Computed values

gallium(III) nitride, substitutional niobium on the gallium site (NbGa), q = +1, S = 1/2, n_def = 1 × 10²⁰ cm⁻³, no scattering by free electrons or holes by HSE06 (partly with r²SCAN force constants) + T-matrix and Boltzmann transport (remark: the same calculation in r2SCAN missed its lab check on dopants that give free carriers; the defect's scattering is probably a little low; leaves out scattering by the defect's spin or reorientation; from a small supercell, whose images affect the defect strongly) => κ_lat perpendicular to c at room temperature 108 W/m-K, lattice thermal conductivity along the c axis at room temperature 102 W/m-K
Ti at the Σ17 (410)[001] symmetric tilt grain boundary in fcc Cu, substituting for Cu, 1.26 solute atoms per nm² by DFT (r2SCAN) (remark: the functionals differ on the solute's moment) => magnetic moment of the Ti impurity 0.65 Bohr magnetons
H₂O₂ on PF₃-precovered Rh(111) (3.0 PF₃/nm²), supercell area of 1.01 nm² by rev-vdW-DF2 => net Bader charge of the adsorbate 0.00 e, adsorption-induced work function shift Δφ 0.01 eV, highest-frequency harmonic mode of the adsorbate 3467 cm⁻¹
ferroelectric LiNbO3 (R3c), interstitial Pt by DD-RSH-CAM (remark: a lower state may be missing; spin-orbit coupling matters here, and is left out; less sure for a partly filled d or f shell; this method missed its lab check) => charge-state transition level (0/-2) referenced to the VBM 5.17 eV, charge-state transition level (0/-2) under the CBM 1.03 eV
amorphous In-Ga-O with In:Ga = 1:2, Ga atom (bonded to 4 O; 3.05 Å from the defect) at interstitial H (charge -1; as H on metal; nearest metals In at 1.8 Å, In at 1.9 Å, Ga at 2.6 Å, Ga at 3.0 Å and Ga at 3.1 Å) by HSE06 on r²SCAN geometries (remark: such values missed their lab check; a learned potential made the glass; usually not the lowest form at this charge; includes a lasting rearrangement of the glass; the sign means little, as η is near 1) => NQCC C_Q for Ga-71 12.0 MHz
H_i near the a-HfO₂/1L-MoS₂ interface, 0.5 Å into the amorphous HfO2 from interface 2, bonded to 1 O at charge +1, bonded to 1 Hf at charge -1, Fermi level at the VBM of monolayer MoS2, against H2 molecules by HSE06+D3(BJ) (remark: one site in one model; not checked against measurements) => ΔH_f (q = +1) -2.87 eV, ΔH_f (q = -1) 3.40 eV
monoclinic gallia, iron interstitial defect (Feᵢ), charge state +3, 5 unpaired electrons, free-carrier scattering neglected, defect concentration 1 × 10²⁰ cm⁻³, directionally averaged by HSE06 (partly with r²SCAN force constants) + T-matrix and Boltzmann transport (remark: the same calculation in r2SCAN missed its lab check on dopants that give free carriers; the defect's scattering is probably a little low; leaves out scattering by the defect's spin or reorientation; rough, as a distortion around the defect is nearly unstable) => lattice thermal conductivity at room temperature with defect scattering from force-constant changes only (defect mass neglected) 10.8 W/m-K
bare Ir(111) surface, ordered monolayer of the amine C18H39N (R-NH2 → RNH2*, R = octadecyl), 4.49 molecules/nm², 2 per cell by r²SCAN+rVV10 on rev-vdW-DF2 geometries (remark: not checked against measurements) => bare-substrate work function 5.64 eV
Pmc21 MgZnO₂ doped with 1.3×10^21 cm^-3 Ta on Mg sites (6.25% substitution), ordered alloy, periodic array of neutral dopants, at the undoped r2SCAN lattice, site symmetry 1, no spin-orbit coupling by HSE06 on r²SCAN geometries (remark: not checked against measurements; another form is close in energy, and other methods may prefer it) => v_doped/v_undoped (band velocity at the Fermi surface, supercell folding corrected) 0.82, unfolded-band spectral weight at k_F 78 %, Ta band character at E_F 15 %, host band weight on the substitution site before doping (at the Fermi surface) 0.6 %
normal spinel magnesium aluminum oxide, substitutional silicon on the aluminum site (SiAl), μ_i = μ_i(pure element) for every species by rev-vdW-DF2 with HSE06 band edges (remark: not checked against measurements) => midgap formation energy 1.14 eV, stable charge state q at midgap E_F 1 e
Ia-3 In₂O₃ with 9.5×10²⁰ As atoms/cm³ occupying 3.12% of the In positions, periodic array of neutral dopants, site beside 6 O, at the undoped r2SCAN lattice, lowest competing form, moved to the site beside 6 O, site symmetry 1 by DFT (r2SCAN) (remark: not checked against measurements) => relative energy with respect to the preferred configuration with site symmetry 1 0.03 eV, interatomic distance from As averaged over its first nearest neighbors (1NN) 2.184 Å, shortest distance from As to an atom in its first coordination shell 1.925 Å, largest distance from As to a nearest neighbor 2.451 Å, magnitude of the As off-centring from the lattice site 0.20 Å
reaction Co(tmeda)Cl2* → Co(tmeda)Cl* + Cl* on Si-terminated CoSi2(111) precovered with 8.1 Cl per nm², 1.49 nm² cell, tmeda: tetramethylethylenediamine by harmonic transition-state theory on rev-vdW-DF2 (remark: this method missed its lab check on clean surfaces' barriers; the barrier may be far too high, as the path may not begin at the reactant's lowest pose; the surface itself rearranges; only an estimate, as no saddle converged; may be too fast, as any rise to the separated fragments isn't counted) => log10 of the reactive sticking probability at 300 °C, assuming no blocking by the layer -15.1
amorphous In-Ga-Zn-O (In:Ga:Zn = 2:3:1), Ga atom (neighbours O at 1.84, 1.85 and 1.86 Å; H at 1.56 Å; nearest metal Ga at 3.13 Å; 1.56 Å from the defect) at an O vacancy holding two H (charge 0; as two H on metals; the missing O was bonded to 1 In and 2 Ga; nearest metals Ga at 2.0 Å, In at 2.1 Å, Ga at 2.5 Å, In at 3.0 Å and Ga at 3.4 Å) by HSE06 ΔSCF on r²SCAN geometries (remark: not checked against measurements; a learned potential made the glass) => XPS chemical shift ΔE_b of the Ga 2p level relative to its mean in the defect-free film -0.40 eV
germanium, sulfur-vacancy complex (SGe–VGe), minimum-energy configuration at every charge state by DFT (r2SCAN) (remark: the spin is unsure; one charge would lose its carrier to a band) => charge-state transition level (+1/0) referenced to the VBM -0.09 eV, pressure coefficient of the energy separation from the VBM up to the (+1/0) level -5 meV/GPa, pressure coefficient of the (+1/0) transition level relative to the conduction band, as depth below the CBM 52 meV/GPa
transition state of the gas-phase oxygen transfer IrCl(CO)₂ + N₂O → IrOCl(CO)₂ + N₂, on the S = 1 surface by ωB97X-D3(BJ) => absolute value of the imaginary frequency 651 cm⁻¹, length of the additional Ir-N bond between the two reactants 2.30 Å, order of the additional iridium-nitrogen bond between the two reacting species from Mayer analysis 0.28, Hirshfeld partial charge summed over the first reactant's atoms 0.20 e, α minus β electron population on the first reactant's atoms 0.83
OH adsorbed on the (100) facet of NiAl with Al as the terminating layer by rev-vdW-DF2 => net Bader charge of the adsorbate -0.96 e, work function change upon adsorption at one adsorbate per 1.0 nm² -0.17 eV, highest-frequency harmonic mode of the adsorbate 3506 cm⁻¹
cassiterite (stannic oxide), substitutional iridium on the tin site (IrSn), M_tot = 1 μ_B at q = +2, M_tot = 2 μ_B at q = +1 by DD-r²SCAN (remark: such values missed their lab check) => reorganization energy in charge state +2, from the optimized geometry of charge state +1 0.71 eV, Huang–Rhys factor in charge state +2, starting from the geometry of charge state +1 14, effective phonon energy at charge +2, +2/+1 configuration coordinate 40 meV, reorganization energy in charge state +1, from the optimized geometry of charge state +2 0.78 eV, Huang–Rhys factor in charge state +1, starting from the geometry of charge state +2 15, effective phonon energy at charge +1, +2/+1 configuration coordinate 44 meV
Ru(dmbd)(CO)3 adsorbed on Al-terminated RuAl(100) precovered with 6.2 CH3 per nm², 1.61 nm² cell, dmbd: 2,3-dimethylbutadiene by rev-vdW-DF2 => shortest O–Al bond length between adsorbate and surface 2.03 Å, longest ruthenium-carbon bond length in the adsorbate 2.24 Å, longest C-C bond length in the adsorbate 1.50 Å, longest carbon-oxygen bond length in the adsorbate 1.18 Å
amorphous Ga-Zn-O with Ga:Zn = 5:1, O atom (bonded to 3 Ga; 3.38 Å from the defect) at interstitial H (charge -1; as a hydroxyl; nearest metals Zn at 2.5 Å, Ga at 2.5 Å, Zn at 2.6 Å, Ga at 2.8 Å and Ga at 3.0 Å) by LAK on r²SCAN geometries (remark: such values missed their lab check; a learned potential made the glass; metals trap two of the electrons) => ¹⁷O QCC (C_Q) 5.61 MHz
amorphous In-Ga-Zn-O (In:Ga:Zn = 5:1:3), In atom (bonded to 5 O; to 6 O without the defect; 2.64 Å from the defect) at an O vacancy (charge +2; the missing O was bonded to 3 In and 1 Zn; nearest metals Zn at 2.1 Å, In at 2.5 Å, In at 2.6 Å, In at 2.8 Å and Zn at 3.1 Å) by HSE06 on r²SCAN geometries (remark: such values missed their lab check, which had only other elements; a learned potential made the glass; includes a lasting rearrangement of the glass) => ¹¹⁵In quadrupole coupling C_Q (eQV_zz/h) -266 MHz
adsorbate-free AlN(101̄0), reaction PH3(g) → PH2* + H* (dissociative adsorption; PH2 goes to the Al atom and H to the N atom) at two top atoms that face each other across a trough (bare Al and bare N), cell area 1.23 nm² by r²SCAN+rVV10 => final length of the P-Al bond formed in the reaction 2.39 Å, final length of the H-N bond formed in the reaction 1.03 Å
silicon, gold at a substitutional site next to a vanadium interstitial defect, charge -1, spin 3/2, about C3v symmetry, nucleus: Si with 4 Si at 2.36 to 2.43 Å and 1 V at 2.72 Å, 2.72 Å from the atom with the most spin, mean of 3 alike by PBEsol on HSE06 geometries (remark: sensitive to the k-mesh) => spin-up minus spin-down electron count in the atom's Voronoi cell 0.085 electrons
6-cation-layer unsupported (101) slab of anatase TiO₂ (space group I41/amd), (2×1) surface supercell, unpassivated, 1 Ta_Ti + 1 N_O per 39 Å², dopants in the central layers by one-shot HSE06 on r²SCAN+rVV10 orbitals and geometries (remark: not checked against measurements) => solution energy (taking up monoclinic TaON and giving off rutile TiO2) 0.495 eV per Ta
aluminum arsenide, beryllium–hydrogen complex (Be_Al–Hᵢ), charge 0, atom: As with 1 Be at 2.23 Å and 3 Al at 2.46 Å, 2.2 Å from the defect by PBEsol ΔSCF on r²SCAN geometries (remark: such values missed their lab check; one k-point can split like atoms by about 0.3 eV) => As 3d binding energy shift with respect to the pristine bulk -0.11 eV